Simulation summary

| Formula | System | Functional | Remark | Ta 4f7/2 binding energy (referenced to the Fermi level, calibrated to one measured line) [eV] |
|---|---|---|---|---|
| bare, distorted (100) surface of cubic TaN | surface Ta atom (bonded to 5 N, and to 2 C of the adsorbate; 0.6 Å below the adsorbate-free surface's top heavy atom) beside intact adsorbed aniline, coverage 0.65 per nm² | RPBE ΔSCF on r2SCAN+rVV10 geometries | its lab check passed, but had no case like this; the thin slab distorts; the surface is metastable, as it has a lower form; the slab is probably too thin, so it may be 0.4 eV off; its calibration, in a metal, may not carry over | 23.68 |